{"formula": "Li2Ga2S3O", "sg": "Pc, monoclinic", "xc": "GGA-PBEsol", "average nearest-neighbor distance around O (CN = 4) [Å]": 1.930, "average nearest-neighbor distance around S (CN = 4) [Å]": 2.362}
{"formula": "ordered Ge0.5Sn0.5O2", "sg": "Pmn21, orthorhombic", "xc": "GGA-PBEsol", "unit-cell parameter a [Å]": 3.066, "cell length b [Å]": 9.231, "lattice parameter c [Å]": 4.576}
{"formula": "WTiC2", "sg": "R-3m", "case": "(10-10) surface, 5.2 Å film", "xc": "LDA", "vacuum work function [eV]": 4.63}
{"formula": "MgCdSe2", "sg": "R3m", "xc": "r²SCAN", "unit-cell parameter a [Å]": 4.274, "lattice parameter c [Å]": 20.89, "density ρ [g cm⁻³]": 4.441, "mean nearest-neighbour distance [Å]": 2.596, "minimum nearest-neighbour distance [Å]": 2.574}